Calculations on Ag substituting for Au in alpha-AuTi (12.5% Ag doping) with r²SCAN+SOC yield a density of states within about 0.4 eV of the Fermi level of 0.539 states/eV per atom.
With HISS+SOC, we obtain for Zr substituting for Ti (site 2 of 2) in Ti3C2N (space group #12) (1 out of 15) a density of states within about 0.4 eV of the Fermi level of 0.184 states/eV per atom.
Calculations on W substituting for Ta in CuCo3NbTa (space group #38) (1 out of 6) with DFT-PBEsol yield a density of states within about 0.4 eV of the Fermi level of 1.324 states/eV per atom.
Calculations on FeSc3C3 (space group #63) with DFT-HSE06 yield a density of states within about 0.4 eV of the Fermi level of 0.220 states/eV per atom, a spin polarisation near the Fermi level of 56.64 % and a largest spin moment on one atom of 2.594 μB.
With DFT-HSE06, we obtain for Sn substituting for Sb in a sheet of Cu2Sb2S5 (1 in 8) (remark: doubtful: the cells may differ in a second way, such as a distortion that only some of them made, so their differences needn't come from the stated change) a density of states within about 0.4 eV of the Fermi level of 0.270 states/eV per atom.
Calculations on Bi3Te4 (space group #12) with r²SCAN+D3(BJ) yield a density of states within about 0.4 eV of the Fermi level of 0.426 states/eV per atom.
With DFT (LDA), we obtain for Zn11Ca (space group #141) a density of states within about 0.4 eV of the Fermi level of 0.197 states/eV per atom.
With DFT-PBEsol, we obtain for CuY6Se3S2 (space group #12) a density of states within about 0.4 eV of the Fermi level of 0.416 states/eV per atom, a shear modulus (Hill average) of 46.81 GPa, a Young's modulus (Hill average) of 118.6 GPa, a Poisson's ratio (Hill average) of 0.267, a longitudinal speed of sound in a polycrystal of 5.111 km/s and a transverse speed of sound in a polycrystal of 2.881 km/s.
With DFT-PBEsol, we obtain for ordered Hf0.5Ti1.5CN (space group #47) a density of states within about 0.4 eV of the Fermi level of 0.297 states/eV per atom.
With DFT (LDA), we obtain for Ti2IrGe2 (space group P4/mnc) a density of states within about 0.4 eV of the Fermi level of 0.684 states/eV per atom.
With DFT-HSE06, we obtain for a neutral Al-on-Ru antisite (site 1 of 2) in Al6Co3RhRu2 (space group #6) (36-atom simulation cell) a density of states within about 0.4 eV of the Fermi level of 0.172 states/eV per atom.
With DFT-PBEsol, we obtain for N substituting for C in a sheet of Nb2CSe2 (1 out of 9) a density of states within about 0.4 eV of the Fermi level of 0.239 states/eV per atom.
Calculations on Se substituting for Te in Sc5SbTe4 (space group #87) (1 out of 12) with DFT-r2SCAN yield a density of states within about 0.4 eV of the Fermi level of 0.668 states/eV per atom.
With DFT-PBEsol, we obtain for Mn6B2Si (space group #71) a density of states within about 0.4 eV of the Fermi level of 1.099 states/eV per atom.
Calculations on a neutral Fe vacancy (next to 6 Fe, 4 Ti and 4 Zr) in ZrTi2Fe3 (space group P4/mmm) (54-atom cell) with AM05 (remark: doubtful) yield a density of states within about 0.4 eV of the Fermi level of 0.585 states/eV per atom.
With DFT-HSE06, we obtain for a neutral In vacancy in InCuNi4 (space group #216) (24-atom simulation cell) (remark: not the ground state; doubtful) a density of states within about 0.4 eV of the Fermi level of 0.632 states/eV per atom.